First-principles data

formula, space group, system, functional, effective mass of electrons [mₑ]
Mg2Cd5Te7, R3m, +0.75% biaxial strain in the (0001) plane, r²SCAN, 0.12